First-principles data

hybrid DFT (HSE06) predicts that a C vacancy near the SiO2/SiC (4H) interface on the polar faces, structure model 3 (3.2 Å into the 4H-SiC from interface 2, the C face, (000-1), of 4H-SiC against SiO2, at a site bonded to 4 Si) (remark: one site in one model; a metastable level; a nearby site is lower; a lower state of another sort isn't counted; this method missed its lab check) has a transition level above valence band of 4H-SiC (+2/+1) of 1.36 eV, a transition level below conduction band of 4H-SiC (+2/+1) of 1.78 eV, a transition level above valence band of amorphous SiO2 (+2/+1) of 4.04 eV and a transition level below conduction band of amorphous SiO2 (+2/+1) of 3.43 eV.